crystal; symmetry; case; method; result
Ga4AlSb2As3; Cm; -; GGA-PBE; atomic volume 26.2 Å³ per atom
GeSi5; Imm2; -; PET-OMat-S (machine-learned potential); E_form 0.01 eV atom⁻¹
Nb2CP; P63/mmc; (11-20) surface, 6.5 Å film; GGA-PBEsol; work function 4.14 eV
Co2PdNi2; I4mm; -; MACE-MPA-0 (machine-learned potential); E_form 0.05 eV atom⁻¹
MoCrSi2; P21; -; LDA; "near-Fermi-level density of states (DOS, window half-width ≈ 0.2 eV) 0.783 states/eV per atom; spin polarization near E_F 14.93 %; largest local magnetic moment (spin contribution) 1.073 μ_B"
AuCuSb2; P-3m1; (10-10) facet, thickness t = 7.5 Å; GGA-PBEsol; near-Fermi-level density of states (DOS, window half-width ≈ 0.2 eV) 0.286 states/eV per atom
SnSi3O8; Cmmm; neutral vacant oxygen site (Vac_{O}) (next to 1 O, 2 Si and 1 Sn), 24-atom supercell; TPSS; "calculated largest energy gap near the Fermi level 3.083 eV; calculated gap between the highest occupied and lowest unoccupied levels 3.083 eV"
PbBi2Se4; R-3m; 2D slab, 1L nanosheet; rev-vdW-DF2; E_vac − E_VBM 6.15 eV
PbSbO2Cl; Cmcm; (100) surface, 8.5 Å film; r2SCAN+rVV10; electron affinity 4.39 eV
w-BN; P6_3mc; (11-20) facet, thickness t = 7.7 Å; revPBE; E_vac − E_VBM 6.50 eV
NbWGeSi3; Amm2; -; GGA-PBEsol; "unit-cell edge length a 4.609 angstrom; cell parameter along the b axis 4.604 angstrom; lattice parameter c 8.074 angstrom; density 8.405 g/cm^3; average nearest-neighbor distance 2.650 angstrom; minimum nearest-neighbour distance 2.639 angstrom"
Fe2CoNi5; Pmmm; neutral vacant nickel site (Vac_{Ni}) (site 4 of 4), pure-element reservoirs, 32-atom supercell; PET-OMat-S (machine-learned potential); energy of formation 1.92 eV